Calculated properties

HfSiC₂ in P3m1, No. 156, biaxial ε∥ = -1.5%, (11-20) plane / DFT (r2SCAN) (remark: doubtful) / hole mass (harmonic mean over directions) 0.973 m_e
ordered Sn₀.₅Si₀.₅O₂ in Cmmm, No. 65, uniaxial strain ∥ [001]: -1% / DFT-PBE / lowest optical phonon at the zone centre (negative if imaginary) 138.6 cm⁻¹ / mean electronic relative permittivity 4.125
ordered Sn₀.₅Si₀.₅C in P3m1, No. 156, uniaxial strain ∥ [1-100]: -1.5% / DFT-PBEsol / hole mass (harmonic mean over directions) 0.476 m_e / energy relative to the unstrained cell 2.767 meV/atom / uniaxial stress, positive in tension -4.527 GPa
ordered Sc₀.₇₅In₀.₂₅N in R-3m, No. 166 / DFT-PBEsol / lattice constant a 3.207 Å / lattice constant c 31.10 Å / density 5.499 g/cm³ / mean distance to the nearest neighbour 2.246 Å / shortest distance from In to its first shell of neighbours 2.305 Å / longest distance from In to its first shell of neighbours 2.305 Å